DFT results

MACE-MPA-0 (machine-learned potential) run on orthorhombic In2AlSb3 in Imm2, #44 finished: wavenumber of the lowest-lying optical phonon at the Brillouin zone centre (negative if imaginary) = 46.87 1/cm